DFT results

At the r2SCAN molecular dynamics level, a knocked-on germanium atom in cubic GeSi (F4̄3m, cubic) (E_PKA = 22.6 eV, one run, T = 0 K, 144 atoms, CN = 4 (Si), initial velocity along [-0.2 -1 -0.57], 29° off the PKA→bonded neighbor vector, impact parameter b = 1.2 Å to Si 2.1 Å ahead) shows a primary knock-on atom (PKA) kinetic energy E_k at a simulation time of 58.34 fs of 3.12 eV, a primary knock-on atom (PKA) kinetic energy E_k at a simulation time of 88.66 fs of 0.96 eV, a primary knock-on atom (PKA) kinetic energy E_k at a simulation time of 133.68 fs of 0.08 eV, a primary knock-on atom (PKA) kinetic energy E_k at a simulation time of 198.27 fs of 0.31 eV, a primary knock-on atom (PKA) kinetic energy E_k at a simulation time of 295.5 fs of 2.07 eV and a primary knock-on atom (PKA) kinetic energy E_k at a simulation time of 444.08 fs of 0.40 eV. At the r2SCAN level, Bi_N at the (111) intrinsic stacking fault in cubic GaN (F4̄3m, cubic) (q = 0) (remark: not checked against measurements) shows a segregation energy at the site closest to the fault plane (negative = bound) of 0.118 eV, a minimum segregation energy among sites near the fault, negative if attractive of -0.036 eV and a Δγ per 1% of sites (dilute random solution estimate) of 2.1 mJ/m². According to RPBE on rescaled r2SCAN geometries, a free-standing 0.72 nm thick (110) film of Al3Sc (Pm-3m) (5 atomic layers, both faces Al-terminated, with 4.2 N atoms/nm² adsorbed in an ordered layer on the top face) has a DOS at E_F per conductor atom of 0.651 states/(eV atom). At the HSE06 level, an O vacancy near the interface of amorphous Al2O3 on amorphous InGaZnO4 (1.6 Å into the amorphous InGaZnO4 from interface 2, at a site bonded to 2 In + 2 Zn) (remark: one site in one model; one charge is only metastable; the glass itself may hold the carrier; includes a wider rearrangement of the stack; not converged with the cell's size; a lower structure may be missing; this method missed its lab check) shows a (+2/+1) charge transition level above the VBM of amorphous InGaZnO₄ of 3.30 eV, a separation between the amorphous InGaZnO₄ conduction-band edge and the +2/+1 trap level, E_C − E_t of -0.67 eV, a (+2/+1) charge transition level above the VBM of amorphous Al₂O₃ of 3.18 eV, a separation between the amorphous Al₂O₃ conduction-band edge and the +2/+1 trap level, E_C − E_t of 2.26 eV, a (+2/0) charge transition level above the VBM of amorphous InGaZnO₄ of 2.76 eV and a separation between the amorphous InGaZnO₄ conduction-band edge and the +2/0 trap level, E_C − E_t of -0.14 eV.